rhombohedral Fe5Al2(10-11) surface (No. 166), 10.2 Å thin film; DFT-r2SCAN (remark: doubtful: it includes the strain energy of another functional's geometry); surface energy per unit area 2.61 J m⁻²
orthorhombic YB2C(100) surface (No. 55), 10.0 Å thin film; DFT (LDA) (remark: doubtful: it includes the strain energy of another functional's geometry); surface energy per unit area 2.95 J m⁻²
La3PAs2 (Immm), (001) surface, 6.4 Å film; DFT (LDA) (remark: doubtful: it includes the strain energy of another functional's geometry); surface energy per unit area 1.34 J m⁻²
orthorhombic ordered HgSe0.5Te0.5(100) surface (No. 31), 4.5 Å thin film; DFT-PBEsol; surface energy per unit area 0.14 J m⁻²
monoclinic Cs2AuCuSe2(010) surface (No. 12), 10.8 Å thin film; DFT-HSE06; surface energy per unit area 0.22 J m⁻²
SrLa4Se5 (I4/mmm), (100) surface, 8.5 Å film; r2SCAN+D3(BJ) (remark: doubtful: it includes the strain energy of another functional's geometry); surface energy per unit area 1.10 J m⁻²
orthorhombic NiAu5Cu6(010) surface (No. 65), 11.7 Å thin film; r2SCAN+rVV10 (remark: doubtful: it includes the strain energy of another functional's geometry); surface energy per unit area 1.60 J m⁻²
tetragonal Cs2RuO2Cl4(101) surface (No. 139), 11.6 Å thin film; DFT-PBEsol; surface energy per unit area 0.06 J m⁻²
monoclinic Ta4W3(010) surface (No. 8), 6.4 Å thin film; EAM (force field); surface energy per unit area 2.59 J m⁻²
tetragonal Ti5AlPb2(100) surface (No. 140), 10.6 Å thin film; optPBE-vdW (remark: doubtful: it includes the strain energy of another functional's geometry); surface energy per unit area 1.46 J m⁻²
orthorhombic YRuSn2(001) surface (No. 63), 11.0 Å thin film; DFT-r2SCAN; surface energy per unit area 1.21 J m⁻²
hexagonal MgLaCu2(10-10) surface (No. 194), 7.9 Å thin film; r2SCAN+SOC (remark: doubtful: it includes the strain energy of another functional's geometry); surface energy per unit area 1.22 J m⁻²
HfPd2Au (P4/mmm), (110) surface, 7.3 Å film; DFT-r2SCAN; surface energy per unit area 1.39 J m⁻²
tetragonal TiTa8(100) surface (No. 139), 19.6 Å thin film; DFT-HSE06 (remark: doubtful: it includes the strain energy of another functional's geometry); surface energy per unit area 2.61 J m⁻²
monoclinic Na4GaI5(100) surface (No. 12), 13.1 Å thin film; DFT-HSE06; surface energy per unit area 0.25 J m⁻²
tetragonal MgNbCo2(110) surface (No. 123), 8.6 Å thin film; DFT-PBEsol; surface energy per unit area 1.84 J m⁻²
tetragonal YTaAl(100) surface (No. 129), 8.1 Å thin film; PET-OMAD-S (machine-learned potential); surface energy per unit area 1.59 J m⁻²
roterbärite (CuPdBiSe3), (001) face, 6.7 Å thin film; DFT-r2SCAN; surface energy per unit area 0.26 J m⁻²
tetragonal Sr2Cu2CoO2S2(100) surface (No. 139), 7.6 Å thin film; DFT-r2SCAN; surface energy per unit area 0.80 J m⁻²
L10 VRh(110) surface, 15.3 Å thin film; vdW-DF (remark: doubtful: it includes the strain energy of another functional's geometry); surface energy per unit area 2.39 J m⁻²
Nb5Fe (Cmmm), (100) surface, 9.1 Å film; MACE-MPA-0 (machine-learned potential); surface energy per unit area 1.98 J m⁻²
tetragonal Pd2NiAu(110) surface (No. 123), 5.9 Å thin film; MACE-MPA-0 (machine-learned potential); surface energy per unit area 1.46 J m⁻²
trigonal MgZn2O3(11-20) surface (No. 164), 6.0 Å thin film; PET-OMat-S (machine-learned potential); surface energy per unit area 1.51 J m⁻²
cubic TiNiZnIn(110) surface (No. 216), 8.7 Å thin film; WC; surface energy per unit area 1.48 J m⁻²
tetragonal CaC4O4(110) surface (No. 141), 4.9 Å thin film; PBEsol+D3(BJ) (remark: doubtful: it includes the strain energy of another functional's geometry); surface energy per unit area 0.56 J m⁻²
InSnBr3 (R-3), (10-10) surface, 4.5 Å film; DFT-PBEsol; surface energy per unit area 0.09 J m⁻²
trigonal HfCo2P2(10-11) surface (No. 164), 13.9 Å thin film; DFT-HSE06 (remark: doubtful: it includes the strain energy of another functional's geometry); surface energy per unit area 1.53 J m⁻²
trigonal Sr3P2(10-10) surface (No. 164), 8.8 Å thin film; PET-OMat-S+D3(BJ) (machine-learned potential); surface energy per unit area 1.14 J m⁻²
orthorhombic ordered In0.5Ga0.5As(110) surface (No. 38), 8.7 Å thin film; DFT-PBEsol; surface energy per unit area 0.45 J m⁻²
rock-salt GaTe(001) surface (No. 225), 14.5 Å thin film; DFT-HSE06 (remark: doubtful: it includes the strain energy of another functional's geometry); surface energy per unit area 0.22 J m⁻²
tetragonal ordered Sn0.5Ge3.5C(100) surface (No. 119), 5.6 Å thin film; DFT (LDA) (remark: doubtful: it includes the strain energy of another functional's geometry); surface energy per unit area 1.00 J m⁻²
tetragonal Y2RhSi2(100) surface (No. 127), 13.0 Å thin film; N12 (remark: doubtful: it includes the strain energy of another functional's geometry); surface energy per unit area 2.02 J m⁻²